First-principles data

r2SCAN gives TiSe (space group Pnma) a rigidity modulus of 68 GPa and an elastic modulus of 168 GPa.
r2SCAN gives Al1 Os2 Sm2 (space group Immm) a heat of formation of -0.4 eV per atom.
r2SCAN predicts that chalcopyrite ZnGeP2 has a volumetric mass density of 4.17 g/cm^3, a decomposition energy ΔE_d (compound minus competing phases) of -42 meV per atom and a cohesive energy of the solid of 3.32 eV per atom. In the lab, ZnGeP2 (I-42d) shows a density of 4.17 g/cm³ (chalcopyrite).
PBEsol+DMFT at 600 K with a fixed double counting predicts that Ge3 Rh1 Sm1 (space group I4mm) (double counting: fixed, bands: pbesol, kelvin: 600) (remark: 4f levels left out) has a percentage of magnetic-ion-derived states at the poorer edge of the DMFT gap E_g, reported as 0 if E_g is zero or set by a wide band of 0.00 %.
r2SCAN gives La15 Ni8 O32 (space group Cm) a volume of 13 Å³ per atom.
r2SCAN+rVV10 gives Ag2 S1 Se2 Sn1 (space group Cmc21) a magnetization M of 0.0 μB per atom.
HSE06 predicts that α-SrSiO3 (space group C2/c) has a calculated minimum vertical gap between the valence and conduction bands of 6.48 eV and a calculated band gap in the presence of spin-orbit coupling of 6.42 eV.
r2SCAN gives the B1 Nb1 O4(101) surface (space group I41/amd) a surface energy σ of 0.9 J/m2.
HSE06 gives Bi3 S6 Sb1 (space group P21/m) a calculated bandgap of 1.5 eV.
diffusion Monte Carlo on cohesion (with LDA's fixed nodes, against r2SCAN) predicts that Br2 H1 Sc1 (space group Immm) has a DMC correction to the cohesive energy of 0.04 eV per atom.
r2SCAN+rVV10 gives half-Heusler ThNiSn a heat of formation of -0.7 eV per atom.
r2SCAN predicts that the Al6 Fe1(100) surface (space group Cmcm) (no spin) has a work function Φ of 4.0 eV.